Simulation summary

According to PBEsol on HSE06 geometries, the vacancy-Ge pair (V<sub>Si</sub>–Ge<sub>Si</sub>) in diamond cubic Si (charge -1, spin 3/2, about C3v symmetry, nucleus: Si with 4 Si at 2.36 to 2.37 Å, 3.94 Å from the atom with the most spin, mean of 6 alike) (remark: the ground state is unsure) has an atomic spin population (Voronoi partitioning) of 0.033 electrons.